Crystal; Symmetry; System; Theory; Remark; Result
W; Pm-3n; Cd substituting for W (14-fold site), 1 in 32; DFT-r2SCAN; -; density of states within about 0.4 eV of the Fermi level 0.424 states/eV per atom
ordered In0.6Ga0.4As0.4Sb0.6; I-4m2; (100)-oriented surface, thickness t = 4.4 Å; HISS; -; computed smallest direct gap 1.166 eV
Sc5Hf3N8; R-3m; P substituting for N (next to 3 Hf and 3 Sc), 1 in 16; HSE03; -; density of states within about 0.4 eV of the Fermi level 0.172 states/eV per atom
Fe2Al; I41/amd; -; MEAM (force field); doubtful: the cell is unstable against strain in DFT; "elastic constant C44 56.99 GPa; Poisson's ratio (Hill average) 0.381"
Ba3HfFe2O9; P-3m1; neutral barium vacancy (V_{Ba}) (site 2 of 2), 30-site supercell; DFT-HSE06; -; "computed widest gap near the Fermi level 0.614 eV; computed gap between filled and empty levels 0.614 eV; net spin moment of the cell 14 μB; largest spin moment on one atom 3.539 μB"
ordered GaAs0.8Sb0.2; I-4; (100)-oriented surface, thickness t = 4.5 Å; PET-OMat-S+D3(BJ) (machine-learned potential); -; surface energy 1.0 J/m²
MgNbRuIr; F-43m; neutral antisite magnesium on the niobium sublattice (Mg_{Nb}), 32-atom cell, chemical potentials of the pure elements; DFT-PBEsol; doubtful; formation energy 1.2 eV
rhombohedral graphite (carbon); -; substitutional phosphorus (P_{C}), 1 out of 64; DFT-HSE06; -; "computed gap between filled and empty levels 0.000 eV; net spin moment of the cell 1 μB; largest spin moment on one atom 0.122 μB"
ZrMnFeP2; I-4m2; titanium replacing zirconium (Ti_{Zr}), 1 out of 5; DFT-HSE06; -; density of states within about 0.4 eV of the Fermi level 0.303 states/eV per atom
MoRh3Al2; P4/mmm; (110) surface, 6.1 Å film; DFT-PBEsol; -; density of states within about 0.2 eV of the Fermi level 0.749 states/eV per atom
AuCu2GeTe4; I-42m; S substituting for Te, 1 in 16; PET-OMAD-S (machine-learned potential); -; substitution energy -0.3 eV
Sr2PdGa3; P-6m2; -; DFT-HSE06; -; computed band gap 0.0 eV
Fe3Co4Pt2Ni; P4mm; -; DFT-r2SCAN; -; "lattice constant a 2.809 Å; lattice constant c 15.39 Å"
ZrFe3Ge2; P63/mmc; -; DFT-PBEsol; -; "density of states within about 0.4 eV of the Fermi level 0.626 states/eV per atom; spin polarisation near the Fermi level -7.26 %; largest spin moment on one atom 2.580 μB"
Sr3Au2Ge2; C2/m; (001) surface, 14.5 Å film; optPBE-vdW; -; work function 3.2 eV
GaPTe2Se2; P1; -; WC; doubtful: it relaxed to a cell whose proportions differ from the given one's by over 8%; hole mass (harmonic mean over directions) 0.238 m_e